gaseous InCl(PH3)⁺, doublet, cation of: chloro(phosphine)indium by ωB97X-D3(BJ) -> Hirshfeld charge on In 0.68 e, Hirshfeld charge on Cl -0.16 e, Hirshfeld charge of the phosphine ligand 0.48 e, Hirshfeld atomic spin population of indium 0.68, Hirshfeld atomic spin population of chlorine 0.16, integrated Hirshfeld spin density on the phosphine ligand 0.17
gaseous InClI, name: chloroiodoindium by ωB97X-D3(BJ) -> Hirshfeld charge on In 0.43 e, Hirshfeld charge on Cl -0.28 e, Hirshfeld charge on I -0.16 e, Hirshfeld atomic spin population of indium 0.62, Hirshfeld atomic spin population of chlorine 0.14, Hirshfeld atomic spin population of iodine 0.24
gaseous InMe2F⁺, doublet, cation of: fluorodimethylindium by ωB97X-D3(BJ) -> Hirshfeld charge on In 0.94 e, lowest net Hirshfeld charge of an individual CH₃ ligand 0.09 e, most positive sum of stockholder (Hirshfeld) atomic charges over one methyl ligand 0.26 e, Hirshfeld charge on F -0.28 e, Hirshfeld atomic spin population of indium 0.13, lowest integrated Hirshfeld spin density on a single CH3 ligand 0.10
gaseous InH2(OMe), name: dihydrido(methoxo)indium by ωB97X-D3(BJ) -> Hirshfeld charge on In 0.58 e, lowest Hirshfeld charge q(H) of any H atom bonded only to the central In -0.13 e, most positive charge from Hirshfeld population analysis for a terminal hydrogen attached to the indium centre -0.12 e, Hirshfeld charge of the OMe group -0.34 e
gaseous InEt2, name: diethylindium by ωB97X-D3(BJ) -> Hirshfeld charge on In 0.35 e, q_Hirshfeld per Et ligand -0.17 e, Hirshfeld atomic spin population of indium 0.69, Hirshfeld spin population on each ethyl ligand 0.15
gaseous InOF⁺, doublet, cation of: fluorooxoindium by ωB97X-D3(BJ) -> Hirshfeld charge on In 1.31 e, Hirshfeld charge on O -0.10 e, Hirshfeld charge on F -0.21 e, Hirshfeld atomic spin population of indium 0.02, Hirshfeld atomic spin population of oxygen 0.99, Hirshfeld atomic spin population of fluorine -0.01
gaseous InMe(NiPr2)⁺, singlet, cation of: (diisopropylamido)(methyl)indium by ωB97X-D3(BJ) -> Hirshfeld charge on In 0.78 e, methyl ligand charge (Hirshfeld) 0.02 e, Hirshfeld charge on the diisopropylamido ligand 0.20 e
gaseous InCl2(NH3)⁺, singlet, cation of: amminedichloroindium by ωB97X-D3(BJ) -> Hirshfeld charge on In 0.83 e, net charge on each Cl atom from Hirshfeld population analysis -0.12 e, Hirshfeld charge on the NH3 ligand 0.40 e